Calculated properties

With r2SCAN+D3(BJ), we obtain for SrCaBr₄ (space group P4/nmm) a hole mass (harmonic mean over directions) of 1.415 m_e.